First-principles data

AlI₃ on Al-terminated Al₃Ta(110) with a preadsorbed CH₃ density of 8.6 × 10¹⁴ cm⁻², surface cell area 1.4 nm² by optB88-vdW//rev-vdW-DF2 (remark: the layer has a lower arrangement that the search missed; a rough estimate, and no saddle; the path's top lies elsewhere) -> penetration energy of the molecule through the preadsorbed layer vs. gas phase 2.09 eV
monoclinic HfO2 (space group P21/c), In on Hf's site next to Ta on Hf's site, charge +1, spin 1/2, about C1 symmetry, nucleus: Hf with 7 O at 2.03 to 2.20 Å, 2.14 Å from the atom with the most spin by DD-PBE0 on HSE06 geometries -> spin-up minus spin-down electron count in the atom's Voronoi cell -0.014 electrons
O vacancy with added 2 H near the interface of Hf0.5Zr0.5O2/SiO2 on Si(001), 0.1 Å into the amorphous SiO2 from interface 2, the first interface of SiO2 with Hf0.5Zr0.5O2 by HSE06 (remark: one site in one model) -> net spin moment, q = 0 0.00 Bohr magnetons
F-substituted AlN(0001) (3.0 N per nm² → 3 F each, F/Al_top = 3/4), 1.00 nm² surface cell by r2SCAN+rVV10 (remark: a rebuilt layer, which a real surface needn't reach; from a provisional projection; the polar slab has an unscreened field) -> avg. F-Al ICOHP (added F bonded to 2 Al, ≥1 of them over 0.6 Å above it) -4.93 eV, mean ICOBI bond order of F–Al bonds for an added F atom bound to 2 Al with at least one of them over 0.6 Å higher than itself 0.36